Calculated properties

Formula; Space group; Method; Instantaneous on-site magnetic moment m_inst (DMFT) [μB]; Long-time μ_loc (DMFT) [μB]; Band gap of the paramagnetic state from DMFT [eV]
CrTh2N3; Immm; PBEsol+DMFT at 600 K, paramagnetic; 3.19; 2.90; 0.0